Mo2PoSe4 in P-3m1 / r²SCAN+rVV10 / spin polarisation of the current, negative for the minority spin 0.0 % / root-mean-square Fermi velocity 11.66 10⁵ m/s / lowest plasma frequency of any direction 0.00 eV / resistivity times mean free path 36.3 10⁻¹⁶ Ω m² / resistivity times mean free path, along the best axis 24.2 10⁻¹⁶ Ω m² / highest plasma frequency of any direction 5.15 eV